DFT results

| Crystal | Symmetry | System | Functional | Remark | Total net spin on hafnium atoms [electrons] | Total net spin on lanthanum atoms [electrons] | Total net spin on oxygen atoms [electrons] | Total net spin on tantalum atoms [electrons] |
|---|---|---|---|---|---|---|---|---|
| HfO2 | Pca21 | La on Hf's site next to Ta on Hf's site, charge -3, spin 1/2, about C1 symmetry | DD-PBE0 on HSE06 geometries | the electron may be partly the host's own | 0.17 | 0.00 | 0.27 | 0.56 |